{"compound": "Si8 Ti3 W1", "space_group": "No. 38", "system": "-1% uniaxial strain along [100]", "method": "GGA-PBE", "DOS within ~0.4 eV of EF [states/eV per atom]": 0.429, "elastic strain energy [meV per atom]": 1.075, "uniaxial stress (tension positive) [GPa]": -2.365}
{"compound": "Al1 Ta1", "space_group": "No. 65", "method": "r²SCAN", "isotropic aggregate VS [km/s]": 2.598, "Debye temperature derived from elastic moduli [K]": 339.6}